With one-shot HSE06 on r2SCAN+rVV10 orbitals and geometries, we obtain for a freestanding (011)-oriented Hf0.5Zr0.5O2 thin film 8 cation layers thick, cut from the ferroelectric orthorhombic Pca2_1 phase (spontaneous polarization along c, Hf/Zr/Hf/Zr plane sequence, 1 NH2⁻/37 Å² added to the + face, 1 H⁺/37 Å² to the − face) (remark: this method missed its lab check; sensitive to the arrangement of H; the k-mesh can miss a band edge) an ionization energy from the bulk VBM at the positive polar surface of 7.84 eV and an ionization energy from the bulk VBM at the negative polar surface of 6.91 eV.
Calculations on a freestanding (111)-oriented ZrO2 thin film 3 cation layers thick, cut from the ferroelectric orthorhombic Pca2_1 phase (c is the polar axis, no adsorbates, in-plane lattice allowed to relax, areas and surface polarity labels refer to the as-cut slab) with one-shot HSE06 on r2SCAN+rVV10 orbitals and geometries (remark: not checked against measurements; the film left that phase as it relaxed, and what it became depends on the search; the k-mesh can miss a band edge) yield a surface ionization energy at the positive end of the polarization of 8.18 eV, an IP (P⁻ surface) of 8.18 eV, an electron affinity χ of the positively poled surface of 2.44 eV, an electron affinity χ of the negatively poled surface of 2.44 eV and a computed E_gap (counting any surface states) of 5.74 eV.
Calculations on free-standing HfO2(111) (cubic P-43m parent phase, thickness of 4 cation layers) (adsorbate-free, no symmetry breaking allowed) with r2SCAN+rVV10 (remark: not checked against measurements; keeps its phase only while its symmetry is held; the k-mesh can miss a band edge) yield an IE (higher-E_vac face) of 7.08 eV, an ionization energy of the surface with the lower vacuum level of 7.03 eV, a χ (face with higher E_vac) of 2.58 eV, an electron affinity relative to the lower of the film's two vacuum levels of 2.54 eV and a computed E_gap (counting any surface states) of 4.49 eV.